DFT results

Task: estimate the PBEsol+SOC result for hexagonal FeTiAs (P-62m).
Answer: density of states N(E) averaged over approximately EF ± 0.2 eV 0.917 states/eV per atom, largest local spin magnetic moment μ_spin 2.020 μB and largest orbital moment magnitude on any atom 0.061 μB